Computed values

PBEsol on HSE06 geometries run on AlN, Zr_Al-Zr_Al pair, charge +1, spin 1/2, about Cs symmetry, nucleus: Al with 4 N at 1.88 to 1.89 Å, 5.33 Å from the atom with the most spin (remark: the isotropic part lacks core polarization) finished: isotropic hyperfine parameter a for ²⁷Al = 13.3 MHz, b(²⁷Al) = (A∥ − A_iso)/2 = 0.56 MHz